Calculated properties

GeSiC2 [P-6m2] | r²SCAN+rVV10 | calculated band gap: 1.8 eV
WHfS₄ [P6̄m2] | rev-vdW-DF2 | formation energy: -1.2 eV per atom